Q: What does r2SCAN+SOC give for Sr2FeCuP2 (P-6m2) (remark: not the ground state)?
A: The density of states within about 0.2 eV of the Fermi energy is 0.610 states/eV per atom, the highest spin moment of any atom is 2.948 Bohr magnetons and the maximum on-site orbital magnetic moment (absolute value) is 0.057 Bohr magnetons.

Task: estimate the r2SCAN+rVV10 result for Cu2CrSe4 (Aem2) (remark: doubtful: it includes the strain energy of another functional's geometry).
Answer: ΔE vs. I-42m order 114.5 meV atom⁻¹